PVS2Se2 in No. 156; LDA; theoretical E_gap 0.00 eV